RbCs₂AsTe₃(111̄) slab (space group No. 15) by r2SCAN+rVV10 => specific surface energy 0.27 J m-2